First-principles data

SevenNet-l3i5 (machine-learned potential) predicts that Hf3In3Al2 in P-62m, no. 189 (remark: doubtful: it relaxed to a cell whose proportions differ from the given one's by over 8%) has a lowest zone-center optical phonon frequency (negative if imaginary) of 56.67 cm^-1.

PET-OMat-S (machine-learned potential) gives LaGe5 in Immm (+2.25% biaxial strain in the (100) plane) a lowest zone-center optical phonon frequency (negative if imaginary) of 55.23 cm^-1.

r2SCAN+D3(BJ) gives Ti2HgCl4 in C2/m, no. 12 (external pressure of 2 GPa) a lowest zone-center optical phonon frequency (negative if imaginary) of 17.69 cm^-1.

HISS gives Mg2CdZn2O5 in I-4m2 a lowest zone-center optical phonon frequency (negative if imaginary) of 74.89 cm^-1.

PET-MAD-S 1.6 (machine-learned potential) gives Rb4CsH5 in R-3m, no. 166 a lowest zone-center optical phonon frequency (negative if imaginary) of 32.24 cm^-1.

HSE06 hybrid DFT gives Mg2PbSiPAs3 in P1, no. 1 a lowest zone-center optical phonon frequency (negative if imaginary) of 67.60 cm^-1.

r2SCAN meta-GGA predicts that AlBN2 in R3m has a lowest zone-center optical phonon frequency (negative if imaginary) of 317.3 cm^-1, a mean κ_lat (T = 300 K) of 23.35 W/mK, a lattice thermal conductivity κ⊥ (normal to c) at 300 K of 17.75 W/mK and an isotopically pure lattice thermal conductivity κ_pure at 300 K, averaged over x, y and z of 23.58 W/mK.

AM05 predicts that BaSrIn in F-43m has a lowest zone-center optical phonon frequency (negative if imaginary) of 87.08 cm^-1.